Calculated properties

At the PBE level, a vanadium dopant on a titanium site in TiNiSi in P4/nmm, No. 129 (25% V) shows a density of states within about 0.4 eV of the Fermi energy of 0.719 states/eV per atom.

At the r2SCAN+rVV10 level, a gallium dopant on a lithium site in LiPd7 in Fm-3m, No. 225 (1 in 4) (remark: doubtful) shows a density of states within about 0.4 eV of the Fermi energy of 1.084 states/eV per atom.

According to PBEsol, a neutral Si-on-Co antisite in Co2NiSi6 in P-3m1 (36-atom cell) has a density of states within about 0.4 eV of the Fermi energy of 0.226 states/eV per atom.

At the PBE level, a two-dimensional structure of Hf2ZrS5Se in Cm, No. 8 (2 layers) (remark: doubtful) shows an E_vac − E_CBM of 5.4 eV.

At the HSE06 level, the (10-10) surface of Hg2SSe in P6_3mc, No. 186 (7.5 Å film) shows a calculated minimum direct energy gap of 1.115 eV.

According to PBE, the (010) surface of TiNbSi4 in Amm2 (5.3 Å film) has a density of states within about 0.2 eV of the Fermi energy of 0.683 states/eV per atom.

At the PBEsol+D3(BJ) level, Ga2AlInS6 in R3, No. 146 shows a mean atomic volume of 19 Å³ per atom.

According to PET-OMat-S+D3(BJ) (machine-learned potential), In5PAs4 in Cm, No. 8 has an E_f of -0.2 eV per atom.